Calculated properties

| Compound | System | Functional | Remark | Adsorption energy for molecular (undissociated) adsorption, negative if favorable [eV] |
|---|---|---|---|---|
| methylated a-SiO₂ (SiOCH model) with 2.8 Si-CH₃ and 1.4 OH per nm² | 3-hexyne adsorbed, 1.45 nm² surface unit cell | optB88-vdW//r2SCAN+rVV10 | not checked against measurements; one patch of a glass that a learned potential made; the slab may have a lower form | -0.94 |
| OH-covered Cu₂O(100) (5.6 bridging OH per nm²), a model for native Cu oxide | MoO2Br2 adsorbed, 1.43 nm² surface unit cell | rev-vdW-DF2//r2SCAN+rVV10 | not checked against measurements; an electron probably moves on adsorption; its electronic state is in doubt | -0.90 |